r²SCAN predicts that the rearranged defect that replaces one Al with N in cubic PtAl intermetallic in P2₁3, no. 198 has a displacement of the N atom from the nearest ideal Pt lattice site of 1.01 Å.

r²SCAN gives Nᵢ in trigonal Pt₂Al₃ intermetallic in P3̄m1, no. 164 (with one platinum atom dislodged from its original site) a displacement of the N atom from the nearest ideal Pt lattice site of 1.35 Å.